[PBEsol] Li2AuCd (space group Fm-3m), Ga_Cd center, substitution level 1/8: substitution energy = 0.04 eV